An Y substitutional on Zr (Y_Zr) in baddeleyite (ZrO2) (charge +1, spin 1, about C1 symmetry) was studied in DD-PBE0 on HSE06 geometries (remark: a lower, rearranged state exists), where its net spin on all the O atoms equals 2.07 electrons, its net spin on all the Y atoms equals -0.01 electrons and its net spin on all the Zr atoms equals -0.06 electrons. Within PBEsol on HSE06 geometries, a Pb substitutional on Zn (Pb_Zn) in B4 ZnO (charge +1, spin 1/2, about C3v symmetry) is found to have a net spin on all the O atoms of 0.75 electrons, a net spin on all the Pb atoms of 0.18 electrons and a net spin on all the Zn atoms of 0.06 electrons.